{"compound": "OH-terminated amorphous SiO2 (4.1 OH nm⁻²)", "system": "reaction [CHO2]* + HfCp(NMe2)3 → NMe2* + [CHO2]Hf(C5H5)(NMe2)2 (HfCp(NMe2)3 = (cyclopentadienyl)tris(dimethylamido)hafnium) at a full inhibitor layer of HCOOH (bound by HCOOH + OH* → CHO2* + H2O; 4.1 per nm²), 1.45 nm² cell, gas at 10 Pa", "method": "transition-state theory on HSE06-D3(BJ)//r2SCAN+rVV10", "remark": "not checked against measurements; one patch of a glass that a learned potential made; the slab has a lower form; with estimated vibrations", "log10 of the net rate per site in s⁻¹, ignoring competing reactions (150 °C)": -19.1, "log10 of the net rate per site in s⁻¹, ignoring competing reactions (250 °C)": -16.6, "log10 of the net rate per site in s⁻¹, ignoring competing reactions (350 °C)": -14.9}
{"compound": "a-Si3N4 with an areal density of 4.3 per nm² for NH2 and 4.3 per nm² for NH", "system": "reaction RuO4 → RuO4* (in which the surface's Si-N bond parts) at a full inhibitor layer of octylphosphonic acid (bound by OctPO3H2 + NH2* → PC8H18O3* + NH3; 4.3 per nm²), less one molecule per cell,, 1.16 nm² cell, gas at 10 Pa", "method": "transition-state theory on optB88-vdW//r2SCAN+rVV10", "remark": "not checked against measurements; a structure isn't fully relaxed; from a constrained structure, not a true saddle; its edge-sharing tetrahedra may be unusually reactive; its electronic state is in doubt; one patch of a glass that a learned potential made; other bonds change too; the final products' energy is unknown; the reference layer relaxed to a lower form; the slab has a lower form; with estimated vibrations", "log10 of the net rate per site in s⁻¹, ignoring competing reactions (150 °C)": -61.9, "log10 of the net rate per site in s⁻¹, ignoring competing reactions (250 °C)": -49.9, "log10 of the net rate per site in s⁻¹, ignoring competing reactions (350 °C)": -41.7}